Computed values

Ti3PdAl4 (P4/mmm)
functional: r2SCAN
volume: 15.6 Å³/atom

YAlO3 (Pnma)
functional: r2SCAN+rVV10
volumetric mass density: 5.39 g cm⁻³
E_hull (compound itself excluded from the hull): -18 meV/atom
cohesive energy E_c: 7.04 eV per atom
expt.: density 5.35 g/cm³ (orthorhombic perovskite)

La2 Pb1 Te4 (I-42d, no. 122)
functional: HSE06
computed smallest direct gap: 1.79 eV

Al6 Ca2 Zn3 (P-62m, no. 189)
functional: r2SCAN
rigidity modulus: 45 GPa
Young's modulus: 110 GPa